Computed values

r2SCAN gives tetragonal NiZr2As4 (#115) a formation energy from the elements of -0.89 eV per atom.
HSE06 predicts that cubic PtV (#221) has a formation energy from the elements of -0.58 eV per atom.
RPA@r2SCAN predicts that tetragonal Sr2LiNSe (#123) has a formation energy from the elements of -1.28 eV per atom.
PBEsol predicts that tetragonal K2SeI4 (#139) has a formation energy from the elements of -1.01 eV per atom.
AM05 gives hexagonal AuYSi (#186) a formation energy from the elements of -0.89 eV per atom.
r2SCAN gives tetragonal NbLiNa2S4 (#111) a formation energy from the elements of -1.29 eV per atom.
PET-OMat-S (machine-learned potential) gives rhombohedral Pt3CuCa2 (#166) a formation energy from the elements of -0.83 eV per atom.
PBEsol gives cubic IrNaRbCsCl6 (#216) a formation energy from the elements of -1.44 eV per atom.